Calculated properties

[DD-PBE0 on HSE06 geometries] baddeleyite (zirconia), Cl–N defect pair (Cl_O–N_O), charge -1, spin 1/2, on the O site with 4 Zr at a mean 2.21 Å and the O site with 3 Zr at a mean 2.09 Å, about C1 symmetry, nucleus: Zr with 7 O at 2.06 to 2.30 Å, 5.56 Å from the atom with the most spin (remark: hardly checked against measurements for such a metal; the orbital term is left out, and may be large; the isotropic part lacks core polarization): Zr-91 spin-dipolar hyperfine constant A_dip (A∥ = A_iso + 2A_dip) = 0.33 MHz